Simulation summary

| formula | space group | case | theory | remark | surface energy [J/m2] |
|---|---|---|---|---|---|
| (110) NiAl<sub>4</sub>GeO<sub>9</sub> surface | Cc, No. 9 | - | r2SCAN+U | - | 1.8 |
| (010) Ca<sub>2</sub>Ga<sub>2</sub>O<sub>5</sub> surface | Ima2, No. 46 | - | DFT (r2SCAN) | - | 1.3 |
| Ag2InGaTe2Se2 | C2 | (20-1) surface | r2SCAN+rVV10 | - | 0.4 |
| Sc2C | P-3m1 | (10-13) surface | DFT (PBEsol) | - | 1.6 |
| (10-17) KBaPdTaO<sub>6</sub> surface | R3m, No. 160 | - | r2SCAN+rVV10 | may be polar | 1.4 |
| Hf2Ru5Ga2 | P-3m1 | (10-10) surface | DFT (r2SCAN) | - | 2.4 |
| (001) Eu<sub>4</sub>WO<sub>7</sub> surface | P2<sub>1</sub>, No. 4 | - | DFT (r2SCAN) | - | 0.9 |
| (102) SrMgSbF surface | P4/nmm, No. 129 | - | DFT (r2SCAN) | - | 0.5 |
| (101) monoclinic MnSb<sub>2</sub>S<sub>4</sub> surface | - | - | r2SCAN+rVV10 | - | 0.4 |
| (0001) Tc<sub>3</sub>Co surface | P6<sub>3</sub>/mmc, No. 194 | - | DFT (r2SCAN) | - | 2.6 |
| (33-1) K<sub>2</sub>PtTe<sub>3</sub> surface | C2/m, No. 12 | - | r2SCAN+rVV10 | perhaps lowered by a distortion | 0.3 |
| (10-11) V<sub>9</sub>N<sub>4</sub> surface | R-3m, No. 166 | - | DFT (r2SCAN) | - | 2.3 |
| CaZnO2 | Pnma | (212) surface | DFT (r2SCAN) | - | 1.2 |
| (211) Li<sub>6</sub>VO<sub>5</sub>Cl surface | F-43m, No. 216 | - | DFT (r2SCAN) | - | 0.7 |
| Ti7Nb2N9 | R-3m | (01-18) surface | DFT (r2SCAN) | - | 2.0 |
| (111) Pt<sub>4</sub>Ga<sub>3</sub>Ge<sub>5</sub> surface | P-43m, No. 215 | - | DFT (r2SCAN) | - | 0.8 |
| (02-21) Al<sub>2</sub>SiSe surface | R32, No. 155 | - | DFT (r2SCAN) | - | 0.4 |
| (11-2) Ni<sub>3</sub>Pt<sub>7</sub> surface | C2/m, No. 12 | - | DFT (r2SCAN) | - | 1.7 |
| (10-10) Pt<sub>2</sub>SbP<sub>7</sub>F<sub>24</sub> surface | R3m, No. 160 | - | r2SCAN+rVV10 | - | 0.1 |
| ZrVSi | P4/nmm | (001) surface | DFT (r2SCAN) | - | 2.1 |
| K2Li2CuGaSe4 | Ibam | (001) surface | DFT (r2SCAN) | may be polar | 0.8 |
| Fe3Ni4Al8 | Pm-3m | (210) surface | DFT (r2SCAN) | - | 2.2 |
| LiSn2O3(OH)3 | Cm | (110) surface | r2SCAN+rVV10 | - | 1.1 |
| (102) ordered Sn<sub>0.75</sub>Ge<sub>0.25</sub>O<sub>2</sub> surface | P2<sub>1</sub>/c, No. 14 | - | DFT (r2SCAN) | - | 1.4 |
| (112) SrPd<sub>2</sub>As<sub>2</sub> surface | P4/mmm, No. 123 | - | DFT (r2SCAN) | - | 0.7 |
| (111) ZrZn<sub>3</sub>Al<sub>4</sub> surface | P4/mmm, No. 123 | - | DFT (r2SCAN) | - | 1.1 |
| (101) chalcopyrite MgSiN<sub>2</sub> surface | I-42d, No. 122 | - | DFT (r2SCAN) | - | 2.7 |
| (123) Co<sub>2</sub>Ni<sub>3</sub>Be<sub>4</sub>Si<sub>2</sub> surface | Immm, No. 71 | - | DFT (r2SCAN) | - | 2.2 |
| Pd3Cu21Ag2Au10 | Pmmm | (100) surface | DFT (r2SCAN) | - | 1.3 |
| (103) BaPd<sub>4</sub>AlSi<sub>2</sub> surface | P4/mmm, No. 123 | - | DFT (r2SCAN) | - | 1.0 |
| (112) Ba<sub>4</sub>Al<sub>5</sub>SiAsO<sub>12</sub> surface | I-4, No. 82 | - | DFT (r2SCAN) | may be polar | 1.2 |
| Pb2Os2O7 | Fd-3m | (210) surface | DFT (r2SCAN) | perhaps lowered by a distortion | 0.6 |